Within rVV10, Ni2Ge in P63/mmc is found to have a calculated band gap Eg of 0.0 eV.